Calculations on a neutral Sn antisite on the Pd site (SnPd) (site 1 of 3) in Pd5Sn (space group Cmmm) (in the palladium-rich limit, using a cell of 36 atoms) with hybrid DFT (HSE06) (remark: doubtful: it includes the strain energy of another functional's geometry) yield a ΔEf of 2.32 eV.
With WC, we obtain for a neutral Sb antisite on the P site (SbP) in La2Ni2SbP (space group P-6m2) (supercell size: 24 atoms, reference: pure elements) (remark: doubtful: it includes the strain energy of another functional's geometry) a ΔEf of 0.80 eV.